| Formula | Symmetry | Case | Functional | Remark | Result |
|---|---|---|---|---|---|
| Y2O2Te | I4/mmm | N on Te's site | r2SCAN with HSE06 band edges | - | (+/0) thermodynamic transition level above the valence band edge 1.34 eV; (+/0) thermodynamic transition level below the conduction band edge 0.31 eV |
| tetragonal potassium uranate (K2UO4) | I4/mmm | O_i center | r2SCAN with HSE06 band edges | further charges may be stable | (0/2-) thermodynamic transition level above the valence band edge 2.97 eV; (0/2-) thermodynamic transition level below the conduction band edge 0.95 eV |
| tetragonal KNaSmTaO5 | P4/nmm | Ba_K center | DD-RSH-CAM | further charges may be stable; 4f levels left out | (+/0) thermodynamic transition level above the valence band edge 6.09 eV; (+/0) thermodynamic transition level below the conduction band edge 0.82 eV |
| rhombohedral ScIn(BO3)2 | R-3 | V_Sc center | r2SCAN with HSE06 band edges | - | (2-/3-) thermodynamic transition level above the valence band edge 2.69 eV; (2-/3-) thermodynamic transition level below the conduction band edge 3.28 eV |
| monoclinic HZO (HfZrO4) | Pc | (V_O + V_Hf) complex, an ordered alloy | HSE | the host may rearrange around v_Hf–v_O(0) | (0/2-) thermodynamic transition level above the valence band edge 1.49 eV; (0/2-) thermodynamic transition level below the conduction band edge 4.09 eV |
| ScSbSe3 | P21/m | Sb on Se's site, site 2e at 0.4 0.25 0.16 | r2SCAN+rVV10 with HSE06 band edges | - | (0/-) thermodynamic transition level above the valence band edge 0.03 eV; (0/-) thermodynamic transition level below the conduction band edge 1.10 eV |
| Mg3BiN | Pm-3m | Li on Mg's site | DD-RSH-CAM | - | (0/-) thermodynamic transition level above the valence band edge 0.00 eV; (0/-) thermodynamic transition level below the conduction band edge 1.12 eV |
| Cd2TeSe | P-4m2 | F on Te's site | DD-RSH-CAM | - | (+/-) thermodynamic transition level above the valence band edge 1.56 eV; (+/-) thermodynamic transition level below the conduction band edge 0.21 eV |
| Sb2S3 | C2/m | Sn on Sb's site, site 4i at 0.25 0 0.68 | HSE | - | (+/-) thermodynamic transition level above the valence band edge 0.51 eV; (+/-) thermodynamic transition level below the conduction band edge 1.25 eV |
| monoclinic BaCa5Te6 | C2/m | Ca_i center | HSE | further charges may be stable | (2+/+) thermodynamic transition level above the valence band edge 2.12 eV; (2+/+) thermodynamic transition level below the conduction band edge 0.14 eV; (+/0) thermodynamic transition level above the valence band edge 2.22 eV; (+/0) thermodynamic transition level below the conduction band edge 0.04 eV |
| monoclinic Sr2RhSbO6 | P2_1/c | V_O center, site 4e at 0.25 0.72 0.46 | HSE | - | (+/0) thermodynamic transition level above the valence band edge 0.27 eV; (+/0) thermodynamic transition level below the conduction band edge 1.76 eV; (0/-) thermodynamic transition level above the valence band edge 1.50 eV; (0/-) thermodynamic transition level below the conduction band edge 0.53 eV |
| orthorhombic Sr2Sn | Pnma | Sn_i center | DD-RSH-CAM | - | (-/2-) thermodynamic transition level above the valence band edge 0.55 eV; (-/2-) thermodynamic transition level below the conduction band edge 0.01 eV |